At the hybrid DFT (HSE06) level, the $\mathrm{Al_{Si}}$ defect in a sheet of SiTe$_{2}$ (1 in 8) (remark: doubtful: it includes the strain energy of another functional's geometry) shows a substitution energy E$_{sub}$ of -0.16 eV. At the DFT-PBEsol level, the $\mathrm{Cr_{Zn}}$ defect in chalcopyrite ZnGeP$_{2}$ (#122) (1 in 8) shows a substitution energy E$_{sub}$ of 1.44 eV.